According to r2SCAN-D4//ωB97X-D3(BJ), gaseous SiCl3(NH3) (name: amminetrichlorosilicon) (remark: not checked against measurements) has an ionization energy without geometry relaxation of 7.87 eV, an AIE of 5.45 eV, an EA (vertical) of 1.00 eV, an adiabatic EA with the anion optimized to a complex of weakly interacting fragments of 2.61 eV and an anion vertical detachment energy (anion consists of loosely bound fragments) of 3.72 eV.

According to PBE0-D3(BJ)//ωB97X-D3(BJ), gaseous ZnEt (name: ethylzinc) (remark: not checked against measurements) has an ionization energy without geometry relaxation of 7.08 eV, an AIE of 6.99 eV, an EA (vertical) of 0.62 eV, an adiabatic electron affinity EA_ad of 0.70 eV and a VDE of the anion of 0.73 eV.

According to CCSD(T)//ωB97X-D3(BJ), gaseous TiCl3(NHMe) (name: trichloro(methylamido)titanium) (remark: not checked against measurements) has an ionization energy without geometry relaxation of 9.97 eV, an EA (vertical) of 1.50 eV and an adiabatic electron affinity EA_ad of 2.01 eV.

At the ωB97M-V//ωB97X-D3(BJ) level, gaseous SiF(OSiH3) (name: fluoro(siloxo)silicon) (remark: not checked against measurements) shows an ionization energy without geometry relaxation of 10.34 eV, an AIE of 9.54 eV, an adiabatic electron affinity EA_ad of 0.15 eV and a VDE of the anion of 0.43 eV.

At the CCSD(T)//ωB97X-D3(BJ) level, gaseous CH3OO (name: methylperoxyl radical) (remark: not checked against measurements) shows an ionization energy without geometry relaxation of 10.60 eV, an EA (vertical) of 0.57 eV and a VDE of the anion of 1.43 eV.

According to r2SCAN-D4//ωB97X-D3(BJ), gaseous BiH3 (name: bismuth trihydride) (remark: not checked against measurements) has an ionization energy without geometry relaxation of 9.83 eV and an AIE (cation rearranges) of 8.39 eV.

At the B2GP-PLYP-D3(BJ)//ωB97X-D3(BJ) level, gaseous Ta(SiCl3)Cl4 (name: tetrachloro(trichlorosilyl)tantalum) (remark: not checked against measurements) shows an ionization energy without geometry relaxation of 9.53 eV, an AIE (cation rearranges) of 8.39 eV, an EA (vertical) of 2.16 eV, an EA_ad (rearranged anion structure) of 2.78 eV and a VDE (rearranged anion) of 3.35 eV.

According to r2SCAN-D4//ωB97X-D3(BJ), gaseous SnF3 (name: tin trifluoride) (remark: not checked against measurements) has an ionization energy without geometry relaxation of 11.12 eV, an AIE of 10.21 eV, an EA (vertical) of 3.33 eV, an adiabatic electron affinity EA_ad of 3.97 eV and a VDE of the anion of 4.35 eV.